At the r²SCAN level, the (01-15) surface of ZnHfO3 (R3c) shows an E_surf of 1.6 J m⁻².
At the r²SCAN level, stannite Cu2ZnGeS4(001) surface (slab: large) shows a sulfur adsorption energy calculated with the r²SCAN functional of 1.14 eV.
According to PBEsol, Hf4AlC2(023) surface (Cmcm) has an E_vac − EF of 3.7 eV.
According to derived from HSE06, and from the study of doping limits (r2SCAN+rVV10, against HSE06's band edges), CdSnSbAs (Cc) has a width of the Fermi-level window between the doping limits of 0.88 eV.
At the HSE06 level, CsDyZnO3 (Cmcm) (remark: 4f moments left out) shows a net spin moment of 0.0 μ_B/atom.
According to r²SCAN, KDyS2 (P6_3/mmc) has a formation energy from the elements of -2.2 eV/atom.
At the r²SCAN level, Mg3CdS4 (Pmn21) shows a G of 20 GPa and an E of 54 GPa.
At the r²SCAN level, Y2Te5O13 (P-1) shows a m*_DOS,e of 3.03 m_e, a hole density-of-states effective mass of 3.87 m_e, a minimum interband spacing to the next-higher band over near-edge electron states of 0.07 eV, an electron effective mass in the lightest direction of 1.29 m_e, an effective electron mass mn* in the direction of largest mass of 4.71 m_e and an energy separation between the CBM and the opposite-spin conduction band edge of 0.00 eV.